Computed values

Compound	Symmetry	System	Method	Remark	Defect formation energy [eV]
hexagonal GdAl₃C₃	P6₃/mmc, #194	V_Al⁰ center (3-fold site), 42-atom cell, from the pure elements	HSE06 hybrid DFT	doubtful: it includes the strain energy of another functional's geometry	6.6
monoclinic CdZn₂S₃	Cm, #8	V_S⁰ center (site 6 of 6), 36-atom cell, from the pure elements	r2SCAN+D3(BJ)	-	2.5
Ni4AgIn	F-43m	neutral Ag-on-In antisite, 24-atom cell, from the pure elements	DFT (PBEsol)	doubtful	0.8
trigonal SrInP	P3m1, #156	V_In⁰ center, 27-atom cell, from the pure elements	r2SCAN+rVV10	doubtful	1.6
trigonal ZrSn₄Se₁₀	P3̄m1, #164	V_Se⁰ center (site 4 of 5), 45-atom cell, from the pure elements	rVV10	-	0.9
orthorhombic NbRu₃Ni₂Al₄	Amm2, #38	V_Al⁰ center (next to 6 Al, 2 Ni and 6 Ru), 40-atom cell, from the pure elements	r2SCAN meta-GGA	-	3.4
Zn7SSe6	Imm2	neutral Zn vacancy (site 3 of 4), 28-atom cell, from the pure elements	rev-vdW-DF2	doubtful: it includes the strain energy of another functional's geometry	3.1
Ca6VO8	I4/mmm	neutral O vacancy (5-fold site), 30-atom cell, from the pure elements	OFR2	doubtful: it includes the strain energy of another functional's geometry	5.5
trigonal Sn₄S₅Te₃	P3m1, #156	Sᵢ⁰ center, 36-atom cell, from the pure elements	mBEEF	doubtful: it includes the strain energy of another functional's geometry	0.6
monoclinic Ag₇Cu₂	C2/m, #12	V_Cu⁰ center, 36-atom cell, Cu-rich	HSE06 hybrid DFT	doubtful: it includes the strain energy of another functional's geometry	0.5
SnGeSi2O8	P-4	neutral Sn-on-Si antisite, 24-atom cell, from the pure elements	SevenNet-l3i5+D3(BJ) (machine-learned potential)	-	4.7
Ba2IrO4	P4/mmm	neutral Ba vacancy, 28-atom cell, from the pure elements	MACE-MPA-0 (machine-learned potential)	not the ground state	5.2